Simulation summary

When NbGe2Sb in R3m is calculated with MACE-MPA-0 (machine-learned potential), the volume per atom is 21.1 Å³/atom. When GaAlPSb in Pmm2 is calculated with PBE, the volume per atom is 25.3 Å³/atom. We ran PBE on Ca2BiTaO6 in I4/m, #87 (at 2.5 GPa) and found that its volume per atom is 14.2 Å³/atom. When HfTi3Si4 in Pm (+3% biaxial strain in the (001) plane) is calculated with r²SCAN, the volume per atom is 15.9 Å³/atom.